First-principles data

At the HSE03 level, a freestanding sheet of NbSSe (remark: doubtful: this k-mesh is coarse for a metal) shows an electron work function of 5.22 eV. At the HSE06@PBE level, orthorhombic tridymite (SiO2) (C2221) shows a theoretical band gap E$_g$ of 7.27 eV. Experimentally, SiO2 (amorphous, fused silica) has a band gap of 9.0 eV (298 K). According to DFT-r2SCAN, a neutral tellurium vacancy defect (VTe) (site 1 of 2) in Cd$_6$SSe$_3$Te$_2$ (P3m1) (cell size N$_{atoms}$ = 36) has a theoretical largest spacing between adjacent energy levels near the Fermi level of 0.523 eV and a theoretical occupied-unoccupied gap of 0.523 eV. According to DFT-r2SCAN, a neutral tellurium vacancy defect (Va$_{Te}$) (next to 3 Mo) in MoVS$_2$Te$_2$ (P3m1) (24-atom host supercell, chemical potentials taken from the elemental phases) (remark: doubtful: it includes the strain energy of another functional's geometry) has a defect formation energy of 1.79 eV. According to DFT-PBE, a (100)-oriented ZnSnO$_3$ surface (C2/m) (film thickness 19.0 Å) has a conduction band minimum below the vacuum level of 5.56 eV. At the DFT-r2SCAN level, a freestanding sheet of MgGeBr$_6$ (R3) (2 ML) shows a theoretical band gap E$_g$ of 1.81 eV. According to DFT-PBE, GdSc$_4$In$_3$O$_{12}$ (P3m1) has a formation energy of -2.62 eV atom⁻¹. At the GFN1-xTB (tight binding) level, antimony at the germanium position (SbGe) (site 3 of 3) in SnSi$_4$C$_2$Ge$_3$ (Cm) (on 1 of 9 sublattice sites) shows a density of states N(E) averaged over approximately E$_F$ ± 0.4 eV of 0.128 states/eV per atom. At the DFT-PBEsol level, a neutral cobalt antisite on the nickel site (CoNi) in NiCo$_2$S$_4$ (I4$_1$/amd) (28-atom host supercell, chemical potentials taken from the elemental phases) (remark: doubtful: it includes the strain energy of another functional's geometry) shows a defect formation energy of 0.21 eV. At the rigid-ion Morse (force field) level, a (100)-oriented BaCaZr$_2$O$_6$ surface (Imm2) (film thickness 11.8 Å) (remark: doubtful: the cells may differ in a second way, such as a distortion that only some of them made, so their differences needn't come from the stated change) shows a γ$_{surf}$ of 1.86 J/m^2. According to DFT-PBE, a (100) film of VReSi4 (about 8 Å thick ({001} on the underlying tetragonal axes), with Sn for the outermost Si) has a density of states N(E) averaged over approximately E$_F$ ± 0.2 eV of 0.667 states/eV per atom. At the MACE-MPA-0 (machine-learned potential) level, Ca$_3$Zn$_3$B$_2$N$_6$ (I4mm) shows a volume per atom of 13.1 Å³ per atom. At the RPBE level, a neutral bromine antisite on the chlorine site (BrCl) (site 1 of 3) in Tl$_5$RbCl$_5$Br (Pmmm) (24-atom host supercell, chemical potentials taken from the elemental phases) (remark: doubtful: it includes the strain energy of another functional's geometry) shows a defect formation energy of 0.30 eV. At the DFT-r2SCAN level, HfZrCoNi$_3$Si$_4$ (P2) shows a density of states N(E) averaged over approximately E$_F$ ± 0.4 eV of 0.448 states/eV per atom, a spin polarisation of the electronic states near the Fermi level of -0.31 %, a maximum local spin moment of 1.006 μ_B and an energy of mixing ΔE$_{mix}$ (reference states: Hf$_2$CoNi$_3$Si$_4$ and Zr$_2$CoNi$_3$Si$_4$, both in space group C222) of 0.384 meV atom⁻¹. According to DFT-r2SCAN, NaAgSc$_2$Se$_4$ (P4/mmm) has a theoretical band gap E$_g$ of 0.00 eV. At the DFT-r2SCAN level, a neutral As interstitial in Nb2CAs MAX phase (P63/mmc) (32-atom cell, from the pure elements) shows a defect formation energy of 6.57 eV.